r2SCAN+rVV10 run on Al1 Ga1 Sb2 in P-4m2, tetragonal, substitutional Cr impurity at the Ga site, alloy with an ordered atomic arrangement finished: r_min(Cr–Sb), charge state q = 0 = 2.64 Å, off-center displacement of Cr (charge state 0) = 0.09 Å, r_min(Cr–Sb), charge state q = -1 = 2.67 Å, off-center displacement of Cr (charge state -1) = 0.01 Å, r_min(Cr–Sb), charge state q = -2 = 2.66 Å, off-center displacement of Cr (charge state -2) = 0.02 Å